DFT results

Calculations on ordered Cd$_{0.5}$Zn$_{0.5}$Te (I$\bar{4}$2d) with DFT (r2SCAN) yield a mean atomic volume of 31.7 Å³/atom.

With DFT (r2SCAN), we obtain for MoHfN$_3$ (Cmcm) a mean atomic volume of 10.5 Å³/atom.

With DFT (r2SCAN), we obtain for HfMgAs$_2$ (I4$_1$/amd) a mean atomic volume of 20.5 Å³/atom.

With r2SCAN+rVV10, we obtain for Bi$_2$Sb$_2$Te$_3$ (R$\bar{3}$m) a mean atomic volume of 33.4 Å³/atom.

With DFT (r2SCAN), we obtain for TaIrSrBaO$_6$ (F$\bar{4}$3m) a mean atomic volume of 13.1 Å³/atom.

With DFT (r2SCAN), we obtain for Ni5Pt3 (R-3m) a mean atomic volume of 12.8 Å³/atom.

With r2SCAN+rVV10, we obtain for Be$_7$H$_4$Te$_5$ (P1) a mean atomic volume of 17.0 Å³/atom.

With DFT (r2SCAN), we obtain for V$_3$Pb$_3$SrTlO$_{12}$ (P$\bar{1}$) a mean atomic volume of 17.0 Å³/atom.

With DFT (r2SCAN), we obtain for Sn$_5$PbPt$_3$ (Cmce) a mean atomic volume of 23.0 Å³/atom.

Calculations on AgCa$_2$O$_2$Cl (R$\bar{3}$m) with DFT (r2SCAN) yield a mean atomic volume of 18.8 Å³/atom.

Calculations on YDy$_3$Se$_6$ (R3) with DFT (r2SCAN) yield a mean atomic volume of 28.7 Å³/atom.

Calculations on K7Sc15S18 (R-3) with r2SCAN+rVV10 yield a mean atomic volume of 25.4 Å³/atom.

With DFT (r2SCAN), we obtain for LaSiN$_2$ (Cmce) a mean atomic volume of 13.7 Å³/atom.

With r2SCAN+rVV10, we obtain for TiGe$_2$O$_6$ (P4$_2$/mnm) a mean atomic volume of 9.7 Å³/atom.

With r2SCAN+U, we obtain for AuPt$_7$Cu$_6$Ca$_2$O$_{24}$ (P$\bar{1}$) a mean atomic volume of 10.6 Å³/atom.

Calculations on Sc3MoO7 (C2221) with r2SCAN+U yield a mean atomic volume of 11.4 Å³/atom.